At the r2SCAN meta-GGA level, V3Zn6Al2Ga (#12) shows a shortest bond length from Al to its first coordination sphere of 2.660 Å and a maximum distance from Al to its first-shell neighbors of 2.704 Å.